According to RPBE with the computational hydrogen electrode, the Rh-terminated Rh/Ir bilayer supported on Pt(111) has an ORR overpotential of 1.35 V.